Calculated properties

1. Ga2Te5 [C2/c]: rVV10 mean distance from the Ga site to its 4 nearest neighbours 2.717 Å